According to LAK, NaRhSe2 [R-3m] has a directionally averaged hole effective mass (harmonic mean) of 1.742 mₑ.